Simulation summary

Within GGA-PBE, Pd3CoSe2Te2 in P3m1 (-1.2% (0001) biaxial strain) is found to have a mean atomic volume of 19 Å³/atom.

Within PET-MAD-S 1.6 (machine-learned potential), Ga4AlN5 (gallium aluminum nitride) in I-4m2 is found to have a mean atomic volume of 11 Å³/atom.